First-principles data

With M05-2X, we obtain for GaO (gallium monoxide) (I4/mmm) a calculated band gap of 5.97 eV.

With DD-RSH-CAM+SOC, we obtain for potassium scandium indium oxide (K2ScInO4) (P2/m) a calculated band gap of 6.05 eV.

With DFT-HSE06, we obtain for YSc2AlInN5 (Cm) a calculated band gap of 2.04 eV.

With r2SCAN+rVV10+SOC, we obtain for the La-Ga-Al compound LaGa3Al (I4mm) a calculated band gap of 0.00 eV.

With HSEsol, we obtain for GdSnN (P4/nmm) a calculated band gap of 0.00 eV.

Calculations on Rb3I2ClF6 (C2/m) with DFT-PBEsol yield a calculated band gap of 2.35 eV.

With HSE12s, we obtain for strontium calcium germanide (SrCa3Ge4) (Cm) (-1% uniaxial strain parallel to [100]) a calculated band gap of 0.00 eV.

With r2SCAN+SOC, we obtain for hafnium niobium gallium nitride (Hf3NbGa2N2) (P3m1) a calculated band gap of 0.00 eV.

Calculations on Ag2CdSnS4 (Pm) (+1.5% uniaxial strain along [100]) with HSE12s yield a calculated band gap of 0.52 eV.

Calculations on LiYSTe (P3m1) with HISS yield a calculated band gap of 2.87 eV.

Calculations on Cs2AgTaSe4 (Fddd) (+2% uniaxial strain along [010], other dimensions held) with DFT-HSE06 yield a calculated band gap of 2.98 eV.

Calculations on MgScGaS4 (Imma) (on the lattice of MgScInS4) with DD-RSH-CAM yield a calculated band gap of 1.72 eV.

In the lab, TiSi (Pnma) shows a band gap of 0 eV (metallic, no gap). With DFT-HSE06, we obtain for TiSi (titanium monosilicide) (Fm-3m) a calculated band gap of 0.00 eV.

Calculations on AgSr2Br5 (C2/c) with r2SCAN+rVV10+SOC yield a calculated band gap of 2.75 eV.

With DFT-HSE06, we obtain for Sr2GaTaO6 (strontium gallium tantalate) (C2/m) a calculated band gap of 5.74 eV.

In experiments on unstrained In2S3 (I41/amd), the band gap is 1.96 eV. With GW (G0W0@LDA), we obtain for ε-indium sulfide (sheared by +1.5% between the [0001] and [1-100] axes) a calculated band gap of 1.18 eV.

With DFT-r2SCAN, we obtain for HfSnS4 (Cmmm) a calculated band gap of 0.00 eV.

Calculations on the Nb-Pt-Au compound Nb2PtAu (I4/mmm) with PBEsol+DMFT yield a calculated band gap of 0.00 eV.

With DFT-r2SCAN, we obtain for CuHg2GaTeSe2S (P1) a calculated band gap of 0.00 eV.

With SCAN, we obtain for the Ti-Mo compound Ti3Mo4 (R-3m) a calculated band gap of 0.00 eV.

With DFT-PBEsol, we obtain for InAl3N3P (Pm) (ε_biax = -1.5% in the (001) plane) a calculated band gap of 0.00 eV.

Calculations on the Ba-Ag-Ga-Sn compound BaAg2GaSn (Imm2) with DFT (LDA) yield a calculated band gap of 0.00 eV.

With DFT-HSE06, we obtain for the Sr-Pt-Sn compound SrPt3Sn2 (P6/mmm) a calculated band gap of 0.00 eV.

With DFT-HSE06, we obtain for RaAuSF (P4/nmm) a calculated band gap of 1.25 eV.